Computed values

At the r2SCAN+rVV10 level, the (11-20) surface plane of Pb3Sn2Se4Te in R3m, No. 160 (6.5 Å slab) (remark: doubtful: it includes the strain energy of another functional's geometry) shows an E_surf of 0.53 J/m2.
At the HSE level, the (1 0 0) surface plane of BaFeSi3 in I4mm, No. 107 (8.5 Å slab) shows a total magnetic moment per atom of 0.49 μ_B/atom.
At the v2-sregTM level, the (100) surface of CaAuIn in Pnma (3.6 Å film) (remark: doubtful) shows a density of electronic states g(E) within roughly 0.2 eV on either side of the Fermi level of 0.600 states/eV per atom.
At the HSE level, the (0 1 0) surface plane of calcium peroxide (CaO2) in Pna21, No. 33 (5.4 Å slab) shows a ⟨dNN⟩ of 1.732 Å, a slab thickness d between the centres of the outermost atoms of 4.093 Å and a shortest nearest-neighbor distance of 1.452 Å.